cubic F6 N1 Nb1 O1 (1 1 1) in I2₁3
functional: r²SCAN+rVV10
surface energy σ: 0.22 J m-2

rhombohedral ordered MgSe₀.₂S₀.₈ in R3m, temperature: 300, grain: 20
functional: Boltzmann equation in PET-MAD, on a structure that the potential relaxed and DFT didn't
average lattice thermal conductivity at room temperature from the Boltzmann transport equation with a machine-learned potential: 19.99 W m⁻¹ K⁻¹
MLIP-BTE lattice thermal conductivity κ_L in the best-conducting direction at room temperature: 24.61 W m⁻¹ K⁻¹
phonon thermal conductivity κ_ph in the direction where it is lowest, from the Boltzmann equation with an ML potential at room temperature: 10.75 W m⁻¹ K⁻¹
ratio of maximum to minimum directional lattice thermal conductivity at room temperature from the Boltzmann transport equation with a machine learning interatomic potential: 2.29
direction-averaged LTC in the isotopically pure limit at room temperature (MLP-based phonon BTE): 21.23 W m⁻¹ K⁻¹
average phonon linewidth-to-frequency ratio at room temperature from the Boltzmann transport equation with a machine-learned interatomic potential: 0.62 %